Computed values

r2SCAN predicts that monoclinic MgCuInS3 [#8] has a maximum phonon frequency at Γ (simulation cell) of 365.5 cm⁻¹.

optB88-vdW predicts that hexagonal LaPtZn [#187] has a formation energy from the elements of -0.90 eV/atom.

PET-MAD-S 1.6 (machine-learned potential) predicts that Ta2Al3Si [Fmmm] has a lowest ω_opt(Γ) (< 0 if imaginary) of 34.55 cm⁻¹.

PET-MAD-S 1.6 (machine-learned potential) predicts that monoclinic Li2ThGeS4 [#10] has an elastic Debye temperature θD of 308.0 K.

r2SCAN+D4 gives orthorhombic Ga2BiSbO8 [#65] an electron band mass of 0.18 m_0.

HISS predicts that trigonal TaV3Zn2C2 [#156] has a calculated VBM–CBM gap of 0.00 eV.

LDA predicts that NiAs-type scandium monotelluride [#194] (+1% uniaxial deformation along [1-100]) has a lowest ω_opt(Γ) (< 0 if imaginary) of 124.1 cm⁻¹.

r2SCAN+D4 gives monoclinic Cs2LiAgThO4 [#8] an electron band mass of 0.72 m_0.

PBEsol gives trigonal ZnPbSnSe3 [#156] a ρ_calc of 7.196 g/cm3, an average nearest-neighbor distance of 2.831 Å, a unit-cell parameter a of 4.070 Å, a c of 10.11 Å and a mean bond length between the Zn site and its 6 nearest neighbours of 2.718 Å.

PBEsol gives hexagonal Ga3PAs2 [#186] a formation energy from the elements of -0.33 eV/atom.

r2SCAN predicts that tetragonal MgLa2SiO6 [#87] has a hole conductivity effective mass (directional harmonic mean) of 1.519 m_0.

r2SCAN+D3(BJ) gives monoclinic AgGeSeS2 [#12] (+3% biaxial strain parallel to (001)) (remark: without LO-TO splitting) a highest-frequency Γ mode without LO–TO splitting of 397 cm⁻¹.